First-principles data

Q: What does r²SCAN+rVV10 give for rhombohedral RbAmSe$_2$ (space group R$\bar{3}$m)?
A: The sizes of spin moments (with spin-orbit coupling, Am) is 5.80 μB and the net spin moment (with spin-orbit coupling) is 5.85 μB per formula unit.

Q: What does r2SCAN give for monoclinic Fr$_2$NbF$_6$ (space group C2/m)?
A: The sizes of spin moments (with spin-orbit coupling, Nb) is 0.47 μB and the net spin moment (with spin-orbit coupling) is 1.00 μB per formula unit.